Calculated properties

crystal  space group  theory  result  expt.
Cs2SrCaBr6  C2/m  optB86b-vdW  density 3.97 g/cm³; energy above competing phases 6 meV/atom  -
monoclinic NbS2Cl2  C2/m, #12  r2SCAN+rVV10  calculated band gap 1.64 eV  band gap = 1.89 eV (single crystal, 298 K, indirect, optical absorption)
orthorhombic K2PtBi2  Cmcm, #63  r2SCAN+rVV10  shear modulus 10 GPa; Young's modulus 25 GPa  -
skutterudite IrSb3  -  HSE06  calculated band gap 0.68 eV  -
monoclinic BiAsO3  P2_1/m, #11  r2SCAN  volume 14.5 Å³/atom  -
hexagonal KZnBi  P6_3/mmc, #194  r2SCAN  volume 33.6 Å³/atom  -
LiMnFe2O4  I-4m2  r2SCAN  net magnetic moment 0.00 μB/atom  -
Ca2YAlO5  Ima2  r2SCAN  density 4.24 g/cm³; energy above competing phases 47 meV/atom; cohesive energy 6.30 eV/atom  -